Calculated properties

[r2SCAN] S substituting for Si at the coincidence interface of Si-terminated CoSi2(111) with N-terminated WC-type TaN(0001), most stable site, one solute atom per 0.86 nm², matched at 7:12 surface cells, rotated by 10.9°, TaN strained by -2.2% and -2.2% (remark: an idealized interface, with no sites tried inside the TaN; a lower structure may exist; the clean interface may be only metastable): solute-to-nearest-Co distance for the S solute = 2.15 Å, solute-to-nearest-Si distance for the S solute = 2.56 Å, Bader charge on the S solute atom = -0.71 e, sulfur solute atomic volume from Voronoi analysis = 13.5 Å^3